F-43m SiGe host with phosphorus incorporated at 0.926% of the silicon lattice positions (2.2×10²⁰ cm⁻³), ordered alloy, periodic array of neutral dopants, at the undoped r2SCAN lattice by r2SCAN (remark: not checked against measurements) → (EF − E_CBM)_SOC − (EF − E_CBM)_noSOC for the rigid-band pristine host with the same number of electrons 0.001 eV
F-43m InAs host with cadmium incorporated at 3.12% of the indium lattice positions (5.6×10²⁰ cm⁻³), periodic array of neutral dopants, at the undoped r2SCAN+rVV10 lattice by r2SCAN (remark: not checked against measurements) → spin-orbit correction to the Fermi level's depth below the valence band maximum of the undoped host with rigid bands at the same hole density 0.095 eV
GaAs (F-43m) with S on 6.25% of the As sites (1.4×10²¹ cm⁻³), periodic array of neutral dopants, at the undoped r2SCAN lattice by r2SCAN (remark: not checked against measurements) → (EF − E_CBM)_SOC − (EF − E_CBM)_noSOC for the rigid-band pristine host with the same number of electrons -0.001 eV
crystalline germanium (Fd-3m) with 3.4×10²⁰ cm⁻³ of phosphorus impurities occupying 0.781% of the lattice sites, periodic array of neutral dopants, at the undoped r2SCAN lattice, conduction band edge taken at L by r2SCAN (remark: not checked against measurements) → (EF − E_CBM)_SOC − (EF − E_CBM)_noSOC for the rigid-band pristine host with the same number of electrons 0.000 eV
Si3Ge (P-4m2) with P on 3.12% of the Ge sites (3.8×10²⁰ cm⁻³), ordered alloy, periodic array of neutral dopants, at the undoped r2SCAN lattice by r2SCAN (remark: not checked against measurements) → (EF − E_CBM)_SOC − (EF − E_CBM)_noSOC for the rigid-band pristine host with the same number of electrons -0.001 eV
heavily niobium-doped β-Ga2O3 (C2/m) with dopants occupying 8.33% of the gallium sites (3.2×10²¹ atoms/cm³), periodic array of neutral dopants, site beside 6 O, at the undoped r2SCAN lattice, site symmetry m by r2SCAN (remark: not checked against measurements; dopant states pin the Fermi level, so the carrier count is an estimate) → (EF − E_CBM)_SOC − (EF − E_CBM)_noSOC for the rigid-band pristine host with the same number of electrons 0.000 eV
InP (F-43m) with S on 1.56% of the P sites (3.1×10²⁰ cm⁻³), periodic array of neutral dopants, at the undoped r2SCAN+rVV10 lattice by r2SCAN (remark: not checked against measurements) → (EF − E_CBM)_SOC − (EF − E_CBM)_noSOC for the rigid-band pristine host with the same number of electrons -0.002 eV
N-doped 2H-WS2 (P63/mmc) with 1.56% of S sites substituted (5.7×10²⁰ cm⁻³), bulk layered crystal, periodic array of neutral dopants, at the undoped r2SCAN+rVV10 lattice by r²SCAN on r²SCAN+rVV10 geometries (remark: not checked against measurements) → spin-orbit correction to the Fermi level's depth below the valence band maximum of the undoped host with rigid bands at the same hole density -0.001 eV